{"formula": "free-standing (011) slab of monoclinic (P21/c) Hf₀.₅Zr₀.₅O₂ with 4 cation layers", "case": "bare, with alternating planes of hafnium and zirconium", "xc": "one-shot HSE06 on r2SCAN+rVV10 orbitals and geometries", "remark": "this method missed its lab check; the k-mesh can miss a band edge", "IP (bulk VBM, average of both sides) [eV]": 7.08}
{"formula": "substrate-free HfO₂ film with a thickness of 6 cation layers, cut parallel to the (010) plane of the polar Pca21 crystal", "case": "polar axis ∥ c, double-sided HCl adsorption at 1 per 26 Å² per face", "xc": "one-shot HSE06 on r2SCAN+rVV10 orbitals and geometries", "remark": "not checked against measurements; sensitive to the arrangement of H; the k-mesh can miss a band edge", "ionisation potential averaged over the two faces [eV]": 8.88, "mean of the top- and bottom-surface EAs [eV]": 3.14, "calculated bandgap (counting any surface states) [eV]": 5.75}
{"formula": "freestanding corundum-type Ga₂O₃ (α phase, R-3c) nanosheet with (01-12) faces and a thickness of 8 cation layers", "case": "hkl in the 5.0 × 5.0 × 13.4 Å cell setting, 1 H₂O/27 Å² adsorbed on each face", "xc": "one-shot HSE06 on r2SCAN+rVV10 orbitals and geometries", "remark": "not checked against measurements; sensitive to the arrangement of H; the k-mesh can miss a band edge", "ionisation potential averaged over the two faces [eV]": 7.58, "mean of the top- and bottom-surface EAs [eV]": 3.25, "calculated bandgap (counting any surface states) [eV]": 4.32}
{"formula": "free-standing (111) slab of monoclinic (P21/c) ZrO₂ with 3 cation layers", "case": "no adsorbates", "xc": "one-shot HSE06 on r2SCAN+rVV10 orbitals and geometries", "remark": "not checked against measurements; the k-mesh can miss a band edge", "ionisation potential averaged over the two faces [eV]": 7.81, "mean of the top- and bottom-surface EAs [eV]": 2.40, "calculated bandgap (counting any surface states) [eV]": 5.41}